Computed values

Task: estimate the r2SCAN+rVV10 result for cubic Ba4SiAs4 [P-43n].
Answer: formation energy -1.24 eV/atom